First-principles data

[hybrid DFT (HSE06)] Pb2BiO2 in C2/m, no. 12: calculated electronic band gap = 0.95 eV
[r²SCAN+D4] GaTeBr in Pnnm, no. 58: heat of formation = -0.68 eV per atom